Calculated properties

[ωB97M-V//ωB97X-D3(BJ)] gaseous HfCpF, name: (cyclopentadienyl)fluorohafnium (remark: spin-contaminated): E(anion, optimized) − E(anion, neutral geometry) = -0.02 eV
[ωB97M-V//ωB97X-D3(BJ)] gas-phase dissociation Mo(EtCp)(CO)2⁺ (rearranged) → Mo(EtCp)(CO)⁺ + CO (remark: not checked against measurements; far from the other functionals; a ground state's spin is unsure): E_diss at 0 K = 1.55 eV